First-principles data

(0001)-oriented hcp Gd surface in P63/mmc, #194, 8.5-Å-thick slab | DFT-PBE (remark: doubtful) | density of electronic states g(E) within roughly 0.2 eV on either side of the Fermi level: 2.743 states/eV per atom | spin polarisation near the Fermi level: -16.62 %
AlB2P2As in P3m1, #156 | DFT-PBEsol | density of electronic states g(E) within roughly 0.2 eV on either side of the Fermi level: 0.226 states/eV per atom | G_VRH: 51.19 GPa | E_Hill: 132.7 GPa | single-crystal elastic constant C11: 177.3 GPa | single-crystal elastic constant C12: 21.06 GPa | single-crystal elastic constant C13: 95.59 GPa
(110)-oriented α-W surface, 11.3-Å-thick slab | optB88-vdW | density of electronic states g(E) within roughly 0.2 eV on either side of the Fermi level: 0.692 states/eV per atom
1T-TaS2, 2D sheet, 4-layer slab | DFT (LDA) | density of electronic states g(E) within roughly 0.2 eV on either side of the Fermi level: 0.470 states/eV per atom